DFT results

Q: What does HSE06 give for Ge on Si's site next to N on O's site in α-quartz SiO2 in P3221 (charge +1, spin 1, about C1 symmetry, nucleus: O with 2 Si at 1.58 to 1.64 Å, 2.67 Å from the atom with the most spin)?
A: The principal ¹⁷O hyperfine value (smallest in size) is 1.59 MHz, the principal ¹⁷O hyperfine value (middle in size) is 2.50 MHz, the principal ¹⁷O hyperfine value (largest in size) is -5.67 MHz and the core-polarization part of the isotropic ¹⁷O hyperfine coupling is 2.24 MHz.

Q: What does HSE06 give for a vacancy of O in HfO2 in Pca21 (charge -1, spin 1/2, on the O site with 4 Hf at a mean 2.18 Å, about C1 symmetry, nucleus: O with 3 Hf at 2.04 to 2.13 Å, 4.41 Å from the atom with the most spin) (remark: the electron may be partly the host's own)?
A: The principal ¹⁷O hyperfine value (smallest in size) is -4.59 MHz, the principal ¹⁷O hyperfine value (middle in size) is -4.81 MHz, the principal ¹⁷O hyperfine value (largest in size) is -10.2 MHz and the core-polarization part of the isotropic ¹⁷O hyperfine coupling is 1.16 MHz.